Computed values

Calculations on the reaction MoO2Cl2 → MoO2Cl2* (between the inhibitors) at a full inhibitor layer of pyridine (bound by pyridine → C5H4N* + ½ H2; 4.7 per nm²), less one molecule per cell, on bare W(110) slab (supercell area of 1.48 nm²) with r²SCAN+rVV10 (remark: not checked against measurements; the inhibitors move aside, over an unknown barrier; the top may be a constrained point on the way into the layer) yield a transition-state energy (relative to the separated reactants) of -1.44 eV and an activation barrier (from the adsorbed state) of 1.38 eV.
Calculations on the band of the antisymmetric N-H stretch of weakly hydrogen-bonded NH2 bonded to Si (7 modes per cell) at the reacting site before the step N-H* + HfCl4 → N-HfCl3* + HCl on (101) surface of α-cristobalite SiO2 with 4.9 NH2 groups per nm² (simulation cell of 1.6 nm²) with r²SCAN+rVV10 (remark: such values missed their lab check in r2SCAN+rVV10; one of several forms of this termination) yield a harmonic wavenumber of the band's lowest mode of 3574 cm-1 and a harmonic wavenumber of the band's highest mode of 3609 cm-1.
With r2SCAN, we obtain for an O atom (bonded to 1 In and 2 Ga at 1.84 to 2.32 Å) in amorphous InGaZnO4 (cooled at 3 K/ps) (defect-free, quenched sample 8) (remark: such values missed their lab check; a learned potential made the glass) a quadrupole coupling C_Q of ¹⁷O of 4.02 MHz and a field-gradient asymmetry η of 0.48.
With r²SCAN+rVV10, we obtain for Hf0.5Zr0.5O2:Lu,Ta (6.25 and 6.25 cat%, respectively) in the monoclinic P21/c phase (zero external stress, random alloy modelled by one Hf14Zr14Lu2Ta2O64 SQS) a monoclinic angle of 99.2 degrees and a volume per cation site of 34.65 Å³.
With PBE0-D3(BJ)//ωB97X-D3(BJ), we obtain for the gas-phase dissociation WOCl4(NCMe) → WCl4(NCMe) + O (NCMe: acetonitrile) (remark: not checked against measurements) a bond dissociation energy at 0 K of 5.57 eV.
With rev-vdW-DF2, we obtain for the reaction NbH3(cyclo[CCHCHCHCH])(Cp)* → NbH3(Cp)* + cyclo[CCHCHCHCH]* on Si-terminated NbSi2(10-12) (remark: this method puts whole depositions too far uphill; the surface itself rearranges) a reaction energy (each species adsorbed separately) of -1.11 eV.
With DD-PBE0 on r²SCAN geometries, we obtain for an extra Bi atom in organosilicate glass (SiCOH) with two methyl groups to three Si (charge 0, mean over cells' lowest sites) (remark: not checked against measurements; the glass is a bond-switching model) a solution energy (against a free Bi atom) of 0.30 eV.
With PBE0-D3(BJ)/SMD//B3LYP-D4, we obtain for the aqueous oxidation of the Si-Ge bond of Si(GeH3)(OH)2-GeH3 (a cluster model of SiGe) by peracetic acid with HF (stepwise oxidation mechanism, with 3 additional explicit waters, etchant as a preformed complex at 1 M) (remark: this method missed its lab check) a Gibbs energy of the reactant complex relative to the separated reactants (25 °C) of 5.7 kJ/mol, a Gibbs energy of the first transition state relative to the separated reactants (Si-O forms and H transfer, 25 °C) of 67.6 kJ/mol, a Gibbs energy of the intermediate relative to the separated reactants (adduct, 25 °C) of 49.8 kJ/mol, a Gibbs energy of the second transition state relative to the separated reactants (Ge-O forms, Si-Ge breaks and O-O breaks, 25 °C) of 69.9 kJ/mol and a Gibbs energy of the product complex relative to the separated reactants (25 °C) of -457.0 kJ/mol.
Calculations on a Zr atom (bonded to 4 N, and to 3 Ru of the surface) of intact adsorbed Zr(NMe2)4 on Ru(0001) fully covered with fcc-site H (adsorbed at a surface density of 0.99 × 10¹⁴ per cm²) with r²SCAN ΔSCF on r²SCAN+rVV10 geometries (remark: not checked against measurements; partly dissociated, with a bond stretched by over 18%; a bond of the surface opens; less sure for a transition metal in a compound) yield a core-level Zr 3d5/2 binding-energy shift (relative to Zr bonded to 4 N in gaseous Zr(NMe2)4, after adding the adsorbate-free surface's work function) of 0.10 eV, an initial-state part of the Zr 3d5/2 shift (relative to Zr bonded to 4 N in gaseous Zr(NMe2)4, after adding the adsorbate-free surface's work function) of 2.22 eV and a final-state (screening) part of the Zr 3d5/2 shift (relative to Zr bonded to 4 N in gaseous Zr(NMe2)4, after adding the adsorbate-free surface's work function) of -2.12 eV.
Calculations on one NH3 molecule in non-crystalline SiCN hydrogenated to 39 at.% H (cell formula Si36N22C28H54) (at the bottleneck in one periodic cell, closest contact 1.97 Å between H of the gas and H of the glass, opening centred 1.84 Å from the nearest atom of the undisturbed structure) with PBE0-D3(BJ) on r²SCAN+rVV10 geometries (remark: not checked against measurements; the glass is a bond-switching model) yield a barrier to permeation (highest point of the easiest path through the glass, relative to the free gas) of -0.01 eV and a barrier to diffusion (highest point of the easiest path through the glass, relative to the lowest site) of 0.44 eV.
With r2SCAN, we obtain for a Co dopant on a Ti site in tetragonal lead titanate in P4mm a unpaired electrons (charge 0) of 5, a unpaired electrons (charge -1) of 4, a unpaired electrons (charge -2) of 3, a local moment on the Co atom (charge 0, in its PAW sphere) of 3.11 μB, a local moment on the Co atom (charge -1, in its PAW sphere) of 2.94 μB and a local moment on the Co atom (charge -2, in its PAW sphere) of 2.64 μB.
With harmonic transition-state theory on RPBE//rev-vdW-DF2, we obtain for the reaction SiF4* → SiF3* + F* on Mo(110) (remark: the saddle is mainly another motion than the bond's breaking) a log10 of the backward rate constant in s⁻¹ (300 °C, per site at unit coverages) of 4.1 and a log10 of the reaction probability per collision from the gas (300 °C) of -8.5.
With ωB97M-V//ωB97X-D3(BJ), we obtain for the gas-phase dissociation MoCp2(OMe)⁺ → MoCp2⁺ + OCH3 (remark: not checked against measurements) a dissociation energy at 0 K of 2.99 eV.
Calculations on gaseous CF3CN (name: trifluoroacetonitrile) with ωB97M-V//ωB97X-D3(BJ) yield a change in the cation's energy on relaxing from the neutral's geometry of -0.42 eV.
With r²SCAN on HSE06 geometries, we obtain for Ta at an interstitial site in monoclinic hafnium oxide (charge +2, spin 1/2, about C1 symmetry, nucleus: O with 3 Hf at 2.11 to 2.32 Å and 1 Ta at 2.19 Å, 2.19 Å from the atom with the most spin) a net spin on the atom (in its Voronoi cell) of 0.035 electrons.
Calculations on the etch step (*N)3Si(NH2) + HF(g) + H2O(g) → (*N)2SiF(NH2) + *NH + H2O(g) (HF breaking the Si-N back bond, with H2O as the proton's relay) on amorphous Si3N4 with NH2 and NH surface densities of 4.3 and 4.3 nm⁻² (Si site with initial Si-N bond lengths of 1.73, 1.73, 1.79 and 1.79 Å, cleavage of the 1.79 Å bond, 1.16 nm² surface cell) with transition-state theory on RPBE//r²SCAN+rVV10 (remark: r2SCAN+rVV10 missed its lab check on barriers; a higher saddle may lie on the way; a lower path may exist; its edge-sharing tetrahedra may be unusually reactive; one patch of a glass that a learned potential made; one site of one small amorphous model; the surface is metastable, as it has a lower form) yield a log10 of the rate constant of crossing the barrier in s⁻¹ (from the adsorbed state, 25 °C) of -11.2, a log10 of the rate constant of crossing the barrier in s⁻¹ (from the adsorbed state, 250 °C) of -0.7 and a log10 of the rate constant of crossing the barrier in s⁻¹ (from the adsorbed state, 600 °C) of 5.0.
With ωB97M-V/SMD//B3LYP-D4 with no outer waters and a literature proton hydration energy, we obtain for the aqueous equilibrium [VO2(H2O)4]⁺ ⇌ [VO(OH)3] + 2 H2O + H⁺ (remark: this method missed its lab check; the method's mean absolute error on like measurements is 4.1 log units) a pKa at 25 °C of -10.6 and a standard Gibbs energy of reaction at 25 °C of -60.5 kJ/mol.
With scalar-relativistic r²SCAN, we obtain for the Kr–La pair (neutral atoms, isolated) (energetically most favorable electronic state identified) an energy of the next electron configuration found above the lowest (3.25 Å apart) of 0.02 eV and an energy of the next electron configuration found above the lowest (3.5 Å apart) of 0.02 eV.
Calculations on the 8-formula-unit BaZrO3 perovskite supercell with 6 Ca substituted for Ba (single quasi-random supercell, zero stress) with HSE06 on r²SCAN+rVV10 geometries (remark: not checked against measurements; the perovskite cell's tilts and polarity may come from its cation order) yield an energy relative to 0.25 perovskite BaZrO3 + 0.75 perovskite CaZrO3 of 128.9 meV per formula unit.
Calculations on the reaction Si-H + NH3 → Si-NH2 + H2 of one molecule with one Si-H bond in amorphous hydrogenated silicon carbide (a-SiC:H) containing 42 at.% hydrogen (Si40C44H60 model) (one site selected for low TS energy, d(Si–H) = 1.5 Å, attacked Si with 1 H and 3 C neighbors, leaving H with 1 Si) with r²SCAN+rVV10 (remark: this method missed its lab check on reaction energies; the glass is a bond-switching model) yield a reaction energy (from the free gas and the empty glass, with the by-product removed to the gas, negative if favourable) of -0.39 eV.
Calculations on the reaction Hf-N + H2O → Hf-OH + H-N of one molecule with one Hf-N bond in amorphous Hf2Si2O5N2 (at one 2.01 Å bond picked for a low transition state, with the attacked Hf bonded to 3 O and 2 N, and the leaving N to 4 Hf at angles of 96°, 103° and 151° to the bond) with r²SCAN+rVV10 (remark: a learned potential made the glass) yield a computed gap of the cell at Γ (before the molecule comes) of 3.14 eV and a computed gap of the cell at Γ (with the molecule beside it, before it reacts) of 3.11 eV.
With CCSD(T)//ωB97X-D3(BJ), we obtain for the gas-phase dissociative ionization e⁻ + ZnH(OiPr) → ZnH⁺ + OiPr + 2 e⁻ (remark: not checked against measurements) a thermochemical threshold energy at 0 K of 11.87 eV.
With PBE0-D3(BJ)//ωB97X-D3(BJ), we obtain for the gas-phase dissociation RhMe → Rh + CH3 (remark: not checked against measurements; a ground state's spin is unsure; an atom's spin-orbit lowering may be too small) a bond dissociation energy at 0 K of 2.33 eV.
Calculations on wurtzite AlN with Mg on 12.5% of the cation sites and Zr on 12.5% of the cation sites, with the dopants filling whole columns along c (stress-free, Al36Mg6Zr6N48 cell) with r²SCAN+rVV10 (remark: this method missed its lab check) yield an electromechanical coupling kt² of 11.2 %.
Calculations on the reaction 14 Al(CH3)2Cl(g) + TiF4(g) → Al3Ti(s) + 7 Al(CH3)Cl2(g) + 4 AlF(g) + 21 CH3(g) with optB88-vdW//rev-vdW-DF2 (remark: this method missed its lab check, putting depositions too far uphill) yield an electronic reaction energy of 42.94 eV, a reaction free energy with each gas at 1 bar (200 °C) of 30.41 eV, a reaction free energy with each gas at 1 bar (300 °C) of 28.22 eV and a reaction free energy with each gas at 1 bar (400 °C) of 26.04 eV.
With r²SCAN on HSE06 geometries, we obtain for Cu on Si's site in Si2N2O in Cmc21 (charge +1, spin 2, about C1 symmetry, nucleus: N with 2 Si at 1.74 to 1.75 Å and 1 Cu at 1.97 Å, 1.97 Å from the atom with the most spin) (remark: in a test radical the isotropic part was over 25% off the all-electron value) an isotropic ¹⁴N hyperfine coupling a of 19.0 MHz and an axial ¹⁴N hyperfine coupling b (A∥ = a + 2b) of 7.81 MHz.
Calculations on H added to a Ga vacancy near the interface of amorphous HfO2 on amorphous InGa3Zn2O8 (a-InGa3Zn2O8 side of interface 1, d = 3.0 Å) with HSE06 (remark: one site in one model; the passivant doesn't stay bonded at the defect; the defect moves or rebonds away from this site) yield a net spin moment (charge state +2) of 0.00 μB, a length of the H atom's shortest bond, to O (charge state +2) of 0.996 Å and an intrinsic atomic orbital (IAO) charge of the H atom (charge state +2) of 0.39 e.
With r²SCAN+rVV10, we obtain for the reaction In* + F* + HCOOH(g) → In(HCOO)* + HF(g) at a top In atom (originally bonded to 3 O and 3 F) on fluorinated bixbyite In2O3(111), with 3.4 F per nm² (1.78 nm² cell) (remark: not checked against measurements; a state may be metastable) a reaction energy of the ligand's uptake of -0.04 eV.
Calculations on the Hf–N complex (Hf(Y)–N(O)) in C-type yttrium oxide (C1-symmetric defect with net charge +1) with HSE06 at r²SCAN's lattice yield a bond length N-Hf (at the defect) of 2.136 Å.
Calculations on an ordered alloy with phosphorus at a site fraction x = 1/8 on the arsenic sublattice of gallium arsenide (GaAs) in F-43m (charge-neutral Ga8As7P cell with F-43m symmetry, under [111] uniaxial tensile stress, remaining stresses zero) with r2SCAN (remark: not checked against measurements; earlier instabilities weren't tested) yield an ideal tensile strength (first peak of the true stress) of 13.4 GPa, an engineering tensile strain at the peak stress of 15 % and a change in the ideal tensile strength from the pure host's of 1.9 %.
Calculations on SrPtSb in P-6m2 (relaxed using the r2SCAN functional) with PBEsol (remark: without dispersion, so weakly bound layers or chains may lie too far apart) yield a mean Fermi velocity of 7.18 ×10⁵ m/s.
With r²SCAN ΔSCF on r²SCAN+rVV10 geometries, we obtain for a surface O atom (bonded to H and Si, and to B of the adsorbate; level with the adsorbate-free surface's top heavy atom) beside intact adsorbed BH3 on Si(100)-(2×1), with one OH and one H on each dimer, and every OH on the same side of the row (coverage 0.85 per nm²) (remark: its lab check passed, but had no case like this) a core-level O 1s binding energy (from the vacuum level of the adsorbate-free surface, calibrated to one measured line) of 538.01 eV.